Calculated properties

lithium fluoride [P42/mnm], compare: structure | PBE against the same structure | energy with respect to the lower-energy polymorph reported for the trial (PBE) -1 meV per atom
delta-TaN [Fm-3m], compare: structure | PBE against the same structure | energy with respect to the lower-energy polymorph reported for the trial (PBE) 336 meV per atom
LaIrP (lanthanum iridium phosphide) [I41md], compare: structure | PBE against the same structure | energy with respect to the lower-energy polymorph reported for the trial (PBE) 31 meV per atom